TlCaMoCl₆ in #163 by r²SCAN+U+rVV10 => net magnetic moment μ 0.00 Bohr magnetons per atom